trigonal BaSrMgH6 (space group P3m1, trigonal); HSE06; computed VBM–CBM gap: 3.83 eV
La3Cr2N6 (space group I4/mmm), no spin; r²SCAN; computed VBM–CBM gap: 0.00 eV
YIrAl6 (space group P4/mmm); SevenNet-0 (machine-learned potential); lowest optical-branch frequency at the BZ center (negative for an imaginary mode): 36.70 cm⁻¹
cubic potassium trichloronickelate(II) (space group Pm-3m, cubic); PBEsol+DMFT (remark: not the ground state); largest long-lived d-shell local moment in the paramagnetic state: 1.854 μB; maximum equal-time d-shell moment: 1.892 μB